r2SCAN gives a neutral Br vacancy defect (Va_Br) in TlMnVBr6 (P312, #149) (27-atom cell) a mean outward shift of the defect site's first shell of neighbours of 0.439 Å and a largest shift of a host atom of 0.569 Å.
r2SCAN gives a neutral Hf vacancy defect (VHf) in CoHfF6 (R-3, #148) (32-atom cell) (remark: doubtful: the cell isn't fully relaxed) a net spin moment of the cell of 14.93 μB and a largest spin moment on one atom of 2.995 μB.
HSE06 gives a neutral O vacancy defect (VO) (site 2 of 3) in barite (barium sulfate) (48-atom cell, from the pure elements) (remark: doubtful: it includes the strain energy of another functional's geometry) a defect formation energy of 2.95 eV.
r2SCAN gives Ba2Ca3Ag2 (C2/m) a lattice constant a of 13.10 Å, a lattice constant b of 4.471 Å, a lattice constant c of 10.20 Å, a density of 3.729 g/cm³, a mean distance to the nearest neighbour of 3.233 Å and a β of the conventional cell of 114.5 °.
r2SCAN gives the (11-20) surface of Zr4AsN2S (P-6m2) (6.8 Å film) a density of states within about 0.2 eV of the Fermi level of 0.487 states/eV per atom.
r²SCAN+SOC gives Lu at the Y position (LuY) in YRuAl11 (C2/m, #12) (1 in 4) (remark: doubtful: it includes the strain energy of another functional's geometry) a substitution energy of 0.42 eV.
HSE06 gives InGaAl4As6 (Cm) a density of 4.330 g/cm³, a mean distance to the nearest neighbour of 2.465 Å, a lattice constant a of 21.10 Å, a lattice constant b of 4.062 Å, a lattice constant c of 7.042 Å and a β of the conventional cell of 109.5 °.
BEEF-vdW gives a (1 0 1) slab of PdFeOTe (P4/nmm, #129) (10.5 Å film) (remark: doubtful: it includes the strain energy of another functional's geometry) a surface energy of 0.58 J/m2.
PBEsol gives a (0 0 1) slab of Cu7GaAl4 (P-1, #2) (6.3 Å film) (remark: doubtful) a density of states within about 0.2 eV of the Fermi level of 0.358 states/eV per atom.
HISS predicts that the (11-20) surface of LaCo2 (P6/mmm) (5.8 Å film) has a calculated band gap of 0.00 eV.
HSE06 gives La2Ni4GeSb3 (P-4m2) a density of states within about 0.4 eV of the Fermi level of 0.391 states/eV per atom.
r2SCAN predicts that Ta at the Gd position (TaGd) in anti-ThCr2Si2-type Gd2BiO2 (10% Ta) has a density of states within about 0.4 eV of the Fermi level of 0.227 states/eV per atom, a spin polarisation near the Fermi level of -2.08 %, a net spin moment of the cell of 62.84 μB and a largest spin moment on one atom of 6.752 μB.
PBEsol predicts that a (1 1 0) slab of Ga2SiSe (I-42d, #122) (4.0 Å film) has an ionization energy of 5.32 eV.
HSE06 gives a (10-10) slab of CaTaN2 (R-3m, #166) (9.1 Å film) a work function of 3.88 eV.
rev-vdW-DF2 predicts that a neutral Si vacancy defect (VSi) (site 1 of 5) in ordered Sn1.5Si2.5Ge3C (P1, #1) (32-atom cell, from the pure elements) (remark: doubtful: it includes the strain energy of another functional's geometry) has a defect formation energy of 0.43 eV.
HSE06 gives La at the Ba position (LaBa) (site 2 of 2) in Ba2NiP (R3m, #160) (1 in 14) a density of states within about 0.4 eV of the Fermi level of 0.349 states/eV per atom.
HSE12s gives a (1 0 0) slab of La5Ir2Zn5 (C2/m, #12) (17.2 Å film) a calculated band gap of 0.00 eV.
HSE06 gives a (1 0 1) slab of BaAlGeF (P4/nmm, #129) (3.9 Å film) a calculated smallest direct gap of 1.301 eV.
AM05 gives Pd6HfGe4 (P-6m2) a density of states within about 0.4 eV of the Fermi level of 0.362 states/eV per atom.
r²SCAN+D3(BJ)-ATM gives a (1 1 0) slab of Cu5P2 (Ibam, #72) (10.2 Å film) a work function of 4.91 eV.
PBEsol gives BaHfV2O8 (P-3m1, #164) a mean electronic relative permittivity of 3.933 and a long-wavelength refractive index (mean over directions) of 1.983.
r2SCAN gives a neutral Sb vacancy defect (VSb) (site 3 of 3) in Pt2SnSb3 (Pm, #6) (24-atom cell, from the pure elements) a defect formation energy of 2.89 eV.
PBEsol predicts that a neutral Ga vacancy defect (VGa) (site 2 of 2) in Zn3Ga2Se6 (R3, #146) (44-atom cell) (remark: doubtful: the moment doesn't fit the electron count, so bands are partly filled on this k-mesh) has a calculated widest gap near the Fermi level of 1.207 eV and a calculated gap between filled and empty levels of 0.000 eV.
r2SCAN predicts that a slab cut parallel to the (100) plane of Ca3Mg2Zn2 (about 11 Å thick (on the ordered crystal's own axes), with Al for the outermost Mg) has a calculated band gap of 0.00 eV.